Calculated properties

titanium tungsten oxide (TiWO4) (I41md), transition: Curie
functional: r2SCAN+U fit to orders, Monte Carlo
TC (energy-mapping method): 110 K

PtBrCl (Pmn21)
functional: HSE06
calculated band gap Eg: 2.2 eV